Computed values

formula  space group  functional  formation energy [eV/atom]  observed
Ti4Mn3Fe  P4/mmm  r2SCAN  -0.15  -
Au6Zn8Sn  R-3  r2SCAN  -0.17  -
SrCuGaSi2  I-4m2  r2SCAN  -0.34  -
Ca4Al3Sn  Pmm2  r2SCAN  -0.40  -
Cs2Se2S  Cmc21  r²SCAN+rVV10  -0.98  -
Ca2SeI2  R-3m  r²SCAN+rVV10  -2.03  -
RbMgRhCl6  P312  r²SCAN+rVV10  -1.67  -
Co2ZrGe4O12  P4/nbm  r²SCAN+U  -2.11  -
A15 Mo3Pt  Pm-3n  r2SCAN  -0.10  -
Sc8CuC4  I4/m  r2SCAN  -0.45  -
Cs4EuSn3Se9  R3  r²SCAN+rVV10  -1.16  -
ordered Sr0.5Ca0.5NiP  P-3m1  r2SCAN  -0.99  -
CaIr2Ga2  P4/nmm  r2SCAN  -0.66  -
NbRhCu4  F-43m  r2SCAN  -0.14  -
Sr3OsN3  Cmcm  r2SCAN  -0.72  -
strontium orthosilicate (Sr2SiO4)  P21/m  r2SCAN  -3.23  Sr2SiO4 (phase not stated): formation enthalpy -549.99 kcal/mol, or -3.4071 eV/atom (298 K)